First-principles data

Formula & Symmetry & System & Method & Remark & Result \\
\hline
In$_{2}$O$_{3}$ in the amorphous state & - & O atom (neighbours In at 2.18 Å (which has 7 O), In at 2.18 Å (6 O), In at 2.26 Å (5 O), In at 2.28 Å (6 O)), pristine, quenched model 2, 1 eV broadening, energies calibrated against the measured ZnO peak & r2SCAN with half a core hole & such values missed their lab check; a learned potential made the glass & rising-edge energy at 0.25 Mb in the O K-edge absorption spectrum 531.32 eV; centre of gravity of the oxygen K-edge X-ray absorption spectrum over 528–548 eV 538.30 eV; location of the 1st of 3 maxima in the O K-edge absorption cross-section 533.1 eV; O K-edge photoabsorption peak location (no. 2 of 3) 537.1 eV; E$_{peak}$ (O K-edge absorption, peak 3 of 3) 540.2 eV \\
gas-phase TiOBr$_{2}$ fragmenting into TiOBr and atomic bromine & - & - & CCSD(T)//ωB97X-D3(BJ) & not checked against measurements; some of this molecule's thresholds have a large triples correction & bond cleavage energy at 0 K 4.06 eV \\
HfO$_{2}$ (amorphous) between the (111) faces of two platinum electrodes & - & Pt atom (bonded to 1 O at 2.10 Å and 8 Pt at 2.70 to 2.98 Å; in the electrode's outer plane) in a stack & r2SCAN ΔSCF & atoms' shifts narrowly missed their lab check; one small model of the interface; the stack has a lower, rebuilt form & Pt 4f core-level shift (CLS) with respect to the mean line inside the electrode 0.19 eV \\
wurtzite AlN & P63mc & Hf on Al's site, charge +1 & r2SCAN & - & Hf displacement from the ideal lattice site 0.07 angstrom \\
rutile TiO2 with 1 Ge for Ti in 8 formula units & - & (110) film clamped to the lattice of MoO2, space group Cm & PBEsol & not checked against measurements; for one orientation of the dopants & lowest Γ-point optical phonon frequency (24-atom cell, no LO-TO splitting) 61 1/cm; highest long-wavelength optical phonon frequency (24-atom cell, no longitudinal-transverse splitting) 806 1/cm \\
reactant adduct of the vapor-phase abstraction step WOCl$_{4}$ + SiCl$_{3}$ → WOCl$_{3}$ + SiCl$_{4}$ & - & calculated as a doublet & r2SCAN-D4//ωB97X-D3(BJ) & not checked against measurements; strong spin-orbit coupling is left out & relative enthalpy ΔH at 298 K (isolated reactants taken as zero) -24.3 kJ mol⁻¹ \\
3-atom Rh cluster on Ru(0001), with a full layer of H in fcc hollows & - & most stable isomer identified, with any surface reaction & r2SCAN+rVV10 & it reacts with the surface, and a lower structure may well be missing & shortest Rh-Rh bond length in the cluster 2.64 angstrom; distance to the nearest surface H atom 1.74 angstrom; q$_{B}$(cluster) 0.29 e; net spin magnetization of the cluster by Hirshfeld partitioning 0.0 μ_B; adhesion energy relative to the free cluster frozen in its supported geometry (positive = bound) 9.35 eV \\
Ca2Cu & Pnma & r2SCAN structure, axes b < a < c & LAK & without dispersion, so weakly bound layers or chains may lie too far apart & Sharvin conductance per unit area through the (001) plane 0.369 ×10¹⁵ S/m²; Sharvin conductance per unit area through the (100) plane 0.380 ×10¹⁵ S/m²; Sharvin conductance per unit area through the (010) plane 0.410 ×10¹⁵ S/m²; Sharvin conductance per unit area through the (110) plane 0.415 ×10¹⁵ S/m²; Sharvin conductance per unit area through the (101) plane 0.368 ×10¹⁵ S/m²; Sharvin conductance per unit area through the (011) plane 0.423 ×10¹⁵ S/m² \\
amorphous Al2O3 on amorphous In3GaZn2O8 & - & O atom (bonded to 3 Al at 1.79 to 1.82 Å; 5.3 Å into the amorphous Al2O3 from the interface) in a stack & r2SCAN ΔSCF on HSE06 geometries & atoms' shifts narrowly missed their lab check; one small model of the interface; includes this model's interface dipole & O 1s CLS vs. mean BE inside a-In$_{3}$GaZn$_{2}$O$_{8}$ 1.02 eV \\
gaseous [SnF2]2 & - & - & PBE0-D3(BJ) & - & r$_{min}$(Sn–F), centre to ligand 1.939 angstrom; maximum Sn-F distance between the central atom and its ligands 2.137 angstrom; intrinsic atomic orbital charge on the central Sn 1.19 e; Bader charge of the central Sn atom 1.53 e; distance between the two central atoms 3.427 angstrom \\
indium phosphide (InP) & #216 & compression ∥ [110], all other σ$_{ij}$ = 0 & HSE06 on r2SCAN geometries & past the first instability in r2SCAN; on a coarse k-mesh that may miss the band edges & bandgap at the r2SCAN peak stress 0.00 eV \\
near-interfacial H_i defect in an a-Al$_{2}$O$_{3}$/a-SiO$_{2}$ stack & - & 1.5 Å from interface 2 in a-SiO$_{2}$, bonded to 1 O for q = +1 and to 1 Al for q = -1 & HSE06 & one site in one model & M$_{tot}$ (spin) for charge state 0 1 μ_B; IAO atomic charge of H for the defect in charge state 0 0.09 e; largest atomic Hirshfeld spin population, on H, charge state 0 0.58 μ_B \\
hydroxylated monoclinic HfO2(-111), with 2.3 terminal OH and 2.3 bridging OH per nm² & - & C atom (in C8H21HfN2O; bonded to 2 H, N and C; one of 4 alike) of the adsorbed product of the step O-Hf(NEt2)3* + H2O → O-Hf(NEt2)2(OH)* + HNEt2 (earlier: Hf(NEt2)4 binds at O-H and loses NEt2 as HNEt2), coverage 0.76 per nm² & r2SCAN ΔSCF on r2SCAN+rVV10 geometries & its lab check passed, but had no case like this; the product may have lower forms & C 1s binding energy (referenced to the vacuum level of the adsorbate-free surface, calibrated to one measured line) 290.72 eV \\
amorphous In-Ga-Zn-O (In:Ga:Zn = 2:1:3) & - & O atom (bonded to 1 In, 1 Ga and 2 Zn at 1.87 to 2.15 Å), quenched, defect-free, sample ID 2 & HSE06 on r2SCAN geometries & such values missed their lab check; a learned potential made the glass & ¹⁷O C_Q 2.32 MHz \\
amorphous SiC:H with a hydrogen content of 42 at.% (simulation cell Si$_{40}$C$_{44}$H$_{60}$) & - & reaction Si-Si + H2O → Si-OH + H-Si of one molecule with one Si-Si bond, breaking one 2.4 Å bond picked to give a low-energy transition state, where the target Si bonds to 3 C and 1 Si and the outgoing Si to 3 C and 1 Si, making angles of 96°, 101° and 118° with the bond being broken & rev-vdW-DF2 on r2SCAN+rVV10 geometries & not checked against measurements; the glass is a bond-switching model & energy of the unreacted molecule adjacent to the bond vs. the isolated molecule and guest-free glass -0.38 eV \\
gaseous WCl2Br & - & name: bromodichlorotungsten & binary-encounter-Bethe (BEB) theory on Hartree-Fock orbitals with an ωB97M-V threshold & not checked against measurements; Hartree-Fock's electronic state may differ from DFT's & Maxwellian-averaged ionization rate coefficient at an electron temperature of 2 eV 3.5e-16 m³/s; Maxwellian-averaged ionization rate coefficient at an electron temperature of 3 eV 2.9e-15 m³/s; Maxwellian-averaged ionization rate coefficient at an electron temperature of 5 eV 2e-14 m³/s; Maxwellian-averaged ionization rate coefficient at an electron temperature of 10 eV 1e-13 m³/s \\
I loss from SiI$_{4}$* to give SiI$_{3}$* and I* on the Si-terminated (210) facet of TiSi (axis convention b < c < a) & - & - & RPBE//rev-vdW-DF2 & an adsorbate has partly split; it probably has a faster way to split & activation energy (E$_{a}$) relative to the adsorbed reactant state 0.07 eV \\
cubic diamond (C) & - & Al$_\text{i}$ center & r2SCAN with HSE06 band edges & a lower state may be missing; not converged with the cell's size & no-phonon line energy for electron trapping by the defect in charge state 0 2.73 eV; Franck–Condon relaxation energy on electron trapping by the 0 charge state 0.31 eV; avg. phonon energy (e⁻ capture at q = 0) 89 meV; Huang–Rhys factor (lower bound) for electron capture in the 0 charge state 3.5; classical electron capture barrier ΔE$_{b}$ (initial charge 0) 4.71 eV; FWHM at room temperature of the luminescence from electron capture by a centre of charge 0 0.41 eV \\
a-Al$_{2}$O$_{3}$ surface, no adsorbates & - & ligand transfer O* + Hhfac → O-H* + hfac*, which hands hfac to a top Al atom (originally bonded to 3 O), surface unit cell of 1.11 nm² & HSE06-D3(BJ)//r2SCAN+rVV10 & not checked against measurements; one patch of a glass that a learned potential made & pre-reaction adsorption energy, negative for a bound state -1.31 eV; reaction energy from the separated reactants to the product -2.76 eV; reaction energy (from the separated reactants to the product, in the surface's lowest form found) -2.91 eV \\
H⁺ release from aqueous [Cu(C$_{2}$H$_{7}$NO)(H$_{2}$O)$_{2}$]⁺ with elimination of H$_{2}$O to form dissolved [Cu(C$_{2}$H$_{7}$NO)(OH)] & - & ligand, in any protonation state: ethanolamine & ωB97M-V/SMD//B3LYP-D4 with no outer waters and a literature proton hydration energy & this method missed its lab check; the method's mean absolute error on like measurements is 4.1 log units & pK_a at 25 °C 5.5; Δ$_{r}$G⦵(25 °C) 31.6 kJ mol⁻¹ \\
CuAl2 & I4/mcm & interstitial Ar, under 1 bar of Ar, if no compound forms & r2SCAN+rVV10 on rescaled r2SCAN geometries & not checked against measurements; the small cell strains the interstitial, raising its energy & log10 of the argon solubility (atoms per host atom) at 100 °C -90.1; log10 of the argon solubility (atoms per host atom) at 400 °C -53.0; log10 of the argon solubility (atoms per host atom) at 800 °C -35.7 \\
palladium–iodine neutral-atom pair in isolation & - & lowest electronic state identified & scalar-relativistic r2SCAN & - & excitation energy from the lowest to the next electron configuration found at 2.2 Å 0.14 eV \\
polar orthorhombic (Pca21) HfO2 with Ce on 6.25% of the cation sites, with the dopants filling adjacent cation planes in turn, normal to the polar phase's b axis & - & stress-free, Hf30Ce2O64 cell & r2SCAN & not checked against measurements & B$_{VRH}$ 216 GPa; VRH shear modulus 112 GPa \\
Al at the coincidence interface of Ru(0001) with Al-terminated α-Al2O3(0001) & - & area per solute 0.76 nm², supercell with 3:1 surface cells, rotation angle 30°, in-plane strains in Al$_{2}$O$_{3}$ of -1.6% and -1.6% & PBEsol & the same calculation in r2SCAN missed its lab check; an idealized interface, with no sites tried inside the Al2O3; the cell's two interfaces act on each other across the thin layer & Rice-Wang change in cleavage work per impurity atom (negative when embrittling), impurity left on the Ru side of the cleaved interface -0.40 eV \\
Si$_{0.75}$Ge$_{0.25}$(001) channel strained to Si with HfO$_{2}$/SiO$_{2}$ as gate dielectric & - & Si dangling bond (backed by two Ge and one O) with Sb in place of the Si (charge 0; at the Si0.75Ge0.25/SiO2 interface at the channel's lower face; nearest its centre are Sb at 0.0 Å, O at 2.0 Å and Ge at 2.6 Å) in a stack & PBEsol on HSE06 geometries & atoms' shifts narrowly missed their lab check; one small model of the interface; the alloy is an ordered stand-in & change in initial-state Si 2p binding energy caused by the defect at one atom 4.3 Å from its centre 0.02 eV \\
OH-terminated a-TiO$_{2}$ (4.1 groups/nm²) following O–H* + Ru(tmm)(CO)$_{3}$(g) → O–Ru(CO)$_{3}$(tmm·H)* & - & reaction Ru(CO)3(tmm·H)* + H2 → RuH(CO)3* + tmm·H2, 1.46 nm² surface unit cell & r2SCAN+rVV10 & not checked against measurements; one patch of a glass that a learned potential made & barrier height measured from the adsorbed state 1.34 eV; ΔE‡ relative to the separated reactants 1.23 eV; reaction energy from the separated reactants to the adsorbed products -0.77 eV; overall energy change of reaction from isolated reactants to isolated products 0.86 eV; E(separated products) − E(separated reactants), with the surface annealed 0.28 eV; product desorption energy 1.63 eV \\
Pd on Mo's site in free-standing monolayer 2H-MoTe2 & - & - & r2SCAN+rVV10 & such values missed their lab check & ε(2+/1+) − E$_{v}$ -0.44 eV; E$_{c}$ − ε(2+/1+) 1.62 eV; ε(+2/+1) vs. vacuum -5.52 eV; ε(1+/0) − E$_{v}$ 0.25 eV; donor ionization energy (1+/0) 0.93 eV; ε(+1/0) vs. vacuum -4.83 eV \\
gaseous InCl2(Me-amd) & - & name: dichloro(N,N'-dimethylacetamidinato)indium & ωB97M-V//ωB97X-D3(BJ) & - & N 2p contribution to the orbital from which the electron is removed in vertical ionisation 86 %; H 1s contribution to the orbital from which the electron is removed in vertical ionisation 10 %; rms radius of the orbital vacated by ionization without geometry relaxation 1.8 angstrom \\
ZnO in the P63mc structure containing 8.8×10²⁰ molybdenum impurities per cubic centimeter on 2.08% of the zinc lattice positions & - & neutral dopants in a periodic supercell, undoped r2SCAN lattice parameters, without SOC & r2SCAN & not checked against measurements & theoretical mean energy of the majority-spin Mo d level in the gap (above the valence band edge) 0.90 eV; theoretical bottom of the majority-spin Mo d level in the gap (above the valence band edge) 0.9 eV; theoretical top of the majority-spin Mo d level in the gap (above the valence band edge) 0.910 eV; filling of the majority-spin Mo d level in the gap 100 %; share on Mo of the majority-spin Mo d level in the gap 69 % \\
reaction CH$_{3}$CH(CH$_{2}$)NCHCNC(CH$_{2}$)CH$_{2}$* + O* → CH$_{3}$CH(CH)NCHCNC(CH$_{2}$)CH$_{2}$* + OH* on the Ni(111) surface & - & - & RPBE//rev-vdW-DF2 & not checked against measurements & surface reaction energy ΔE, each adsorbate in its own cell 0.10 eV \\
polar Pca2₁ HfO$_{2}$ with cation-site fractions of 12.5% In and 12.5% Ta & - & zero stress, one Hf$_{24}$In$_{4}$Ta$_{4}$O$_{64}$ special quasirandom structure (SQS) & PBEsol & not checked against measurements & average high-frequency dielectric constant ε$_{∞}$ 5.26 \\
gaseous MoMeF3⁻ & - & quartet, anion of: trifluoro(methyl)molybdenum & r2SCAN-D4//ωB97X-D3(BJ) & - & ΔE$_{el}$(quartet → doublet) 0.36 eV \\